Simulation summary

compound  space group  case  theory  remark  electron band mass [m_0]
C24H16S2  P2_1/c  at 2 GPa  HSE06+D3  -  1.96
Mg2Zn3O5  Imm2  -4.5% biaxial strain in the (001) plane  BLYP  -  0.27
Sr2MoCdO6  Fm-3m  on the lattice of Sr2UCdO6  HSE06  -  1.85
ZrO2 (zirconia)  P3_121  on the lattice of TiO2  AM05+U  doubtful  0.64
Pb3Cd2S5  I4/mmm  +1.5% biaxial strain in the (100) plane  HSE06  doubtful  0.27
C6H4ClNO  P2_1  +2% biaxial strain in the (100) plane  rVV10  doubtful  2.68
Cu4Zn2SiGeS8  C2  -  r2SCAN  -  0.26
RbPbRhF6  F-43m  -  r2SCAN  -  0.93
Cd4SSe2Te  I-42m  -  r2SCAN  -  0.10
GeTiO3  P4mm  -  PBEsol  doubtful  1.17
AgCN (silver cyanide)  R3m  +0.5% biaxial strain in the (11-20) plane  HSE06+D3  -  0.67
CaTiCl5  C2/c  -  HSE06  doubtful  2.73